Computed values

According to GAM, triclinic TaNb3P8 (P1, triclinic) (remark: doubtful: it relaxed to a cell whose proportions differ from the given one's by over 8%) has a volume of 14.8 Å³ per atom.
According to r²SCAN+rVV10, Ge3S2Te4 (P3m1) has a volume of 25.4 Å³ per atom.
According to optB88-vdW, ZrAu3 (Pmmn) has a volume of 18.6 Å³ per atom.
According to DFT (r2SCAN), monoclinic NbCo4Mo (C2/m, monoclinic) has a volume of 12.8 Å³ per atom.